Simulation summary

When cubic ZrCd$_3$ in #221 is calculated with r2SCAN, the total magnetic moment per atom is 0.00 μB/atom.